Q: What does CHGNet 0.3.0 (machine-learned potential) give for the (10-11) surface of 4H-Ag (P63/mmc) (6.6 Å film)?
A: The γ_surf is 0.5 J/m2.
In the lab, Ag (Fm-3m) shows a mean surface energy of 1.13 J/m².

Task: estimate the DFT-PBEsol result for the (0001) facet of 9R lithium (7.4 Å thick).
Answer: γ_surf 0.5 J/m2

Q: What does DFT-PBEsol give for the (100) facet of HfS (hafnium monosulfide) (I41md, No. 109) (11.8 Å thick)?
A: The γ_surf is 1.9 J/m2.

Q: What does mBEEF give for the (110) facet of Ti4MoNi (P4/mmm, No. 123) (8.7 Å thick) (remark: doubtful: it includes the strain energy of another functional's geometry)?
A: The γ_surf is 1.9 J/m2.

Q: What does HISS give for the (001) facet of MgAu6Zn5 (Immm, No. 71) (19.7 Å thick) (remark: doubtful: it includes the strain energy of another functional's geometry)?
A: The γ_surf is 1.0 J/m2.

Task: estimate the DFT-PBEsol result for the (11-20) facet of 2H-YCuO2 (7.0 Å thick).
Answer: γ_surf 1.0 J/m2

Q: What does DFT-PBEsol give for the (11-20) facet of CsMnBiCl6 (P312, No. 149) (6.8 Å thick)?
A: The γ_surf is 0.1 J/m2.

Q: What does PET-MAD-S 1.6 (machine-learned potential) give for the (010) facet of orthorhombic copper germanium selenide (17.5 Å thick)?
A: The γ_surf is 0.3 J/m2.

Task: estimate the AM05 result for the (100) facet of TiNb7 (I4/mmm, No. 139) (9.2 Å thick) (remark: doubtful: it includes the strain energy of another functional's geometry).
Answer: γ_surf 2.3 J/m2

Q: What does MACE-MPA-0 (machine-learned potential) give for the (100) facet of UPS (P4/nmm, No. 129) (14.8 Å thick)?
A: The γ_surf is 1.2 J/m2.

Q: What does DFT-HSE06 give for the (010) facet of RbVCl6 (C2/m, No. 12) (17.2 Å thick) (remark: doubtful: it includes the strain energy of another functional's geometry)?
A: The γ_surf is 0.0 J/m2.

Task: estimate the DFT-PBEsol result for the (110) facet of YZrCo2 (P4/mmm, No. 123) (6.8 Å thick).
Answer: γ_surf 1.6 J/m2